| Crystal | Symmetry | Functional | Average nearest-neighbor distance around Sc (CN = 12) [Å] |
|---|---|---|---|
| YSc3Ge8 | C222, #21 | DFT (r2SCAN) | 3.137 |